[DFT (PBEsol)] monoclinic In2GaAlSb3As in Cm: crystallographic density Dx = 5.311 g cm⁻³, mean nearest-neighbour distance = 2.604 Å, lattice parameter a = 14.55 Å, b = 4.398 Å, unit-cell edge length c = 7.611 Å, angle β between the conventional lattice vectors a and c = 100.1 °